Simulation summary

When triclinic BaSn2Te3 (010) in P-1, No. 2 (14.0 Å thick) is calculated with DFT-LDA, the EA is 4.65 eV.

When Si substituting for P (site 6 of 6) in GaAl4B3P8 in Cm (12.5% Si) is calculated with DFT (r2SCAN), the calculated maximum bandgap in the neighbourhood of the Fermi energy is 0.893 eV and the calculated energy separation between the highest filled and lowest empty states is 0.000 eV.

When rhombohedral Eu2PBr (10-10) in R-3m, No. 166 (7.3 Å thick) is calculated with hybrid DFT (HSE06), the electronic DOS in a window of about ±0.2 eV centered on the Fermi energy is 0.167 states/eV per atom, the spin polarization near the Fermi level is 100 % and the highest spin moment of any atom is 7.000 μB.

We ran SCAN+rVV10 on rhombohedral Ba3Si2GeO9 in R-3m, No. 166 and found that its hole effective mass mh* harmonically averaged over directions is 1.630 m0.

We ran HSE06+D3 on a sheet of In4S2Se3Te in Pm (1 layer) and found that its cleaving energy is 0.21 J m-2.

We ran PET-OMat-S (machine-learned potential) on orthorhombic Ag12SnSb3 in Fmm2, No. 42 and found that its G_Hill is 15.51 GPa, its Hill Young's modulus EH is 43.55 GPa, its maximum phonon frequency at Γ (simulation cell) is 134.0 cm^-1, its energy of mixing ΔE_mix (reference states: Ag3Sn and Ag3Sb, both in space group Pmmn) is -2.720 meV per atom, its Poisson's ratio (Voigt–Reuss–Hill average) is 0.404 and its vL (polycrystal) is 3.202 km/s.

When monoclinic Ga4AlP3Sb2 in Cm, No. 8 is calculated with DFT (PBEsol), the speed of sound (shear waves, polycrystal) is 2.995 km/s and the Debye temperature from elastic wave velocities is 347.2 K.

When Ga substituting for B (4-fold site) in KB3H8 in P21/m (1 in 12) is calculated with DFT (PBEsol), the energy of substitution is 1.02 eV.

We ran r²SCAN+D3(BJ)-ATM on tetragonal KLiZnTe2 in I-4m2, No. 119 and found that its calculated lowest direct band-gap energy E_dir is 2.187 eV.

We ran hybrid DFT (HSE06) on rutile VO2 (110) in P4_2/mnm, No. 136 (6.4 Å thick) and found that its ionization potential (IP) is 7.13 eV.

When a thin film exposing the (110) face of HfTiNbSn (about 12 Å thick, with indium in place of the outermost tin) is calculated with hybrid DFT (HSE06), the work function is 4.51 eV.

We ran optB86b-vdW on orthorhombic Sc2Cu4AlGa5 in Cmmm, No. 65 (remark: doubtful: it includes the strain energy of another functional's geometry) and found that its ΔEf is -0.29 eV atom⁻¹.

We ran hybrid DFT (HSE06) on S substituting for O in Sc3PdO in Cmcm (1 in 6) and found that its energy of substitution is 2.58 eV.

We ran HSE06+D3(BJ) on a Li-on-Pt substitution in 1T-PtS2 (substitution level 1/9) (remark: doubtful) and found that its calculated maximum bandgap in the neighbourhood of the Fermi energy is 0.424 eV, its net μ_spin per cell is 0.000 μB and its highest spin moment of any atom is 0.000 μB. Experiment gives undoped PtS2 (P-3m1) a band gap of 0.95 eV (layer-type structure).

We ran DFT (r2SCAN) on a neutral Ba interstitial in BaLa4 in I4/mmm (25-atom cell) and found that its electronic DOS in a window of about ±0.4 eV centered on the Fermi energy is 1.374 states/eV per atom.

When rhombohedral SrAl (11-20) in R-3m, No. 166 (6.7 Å thick) is calculated with hybrid DFT (HSE06), the calculated bandgap is 0.00 eV.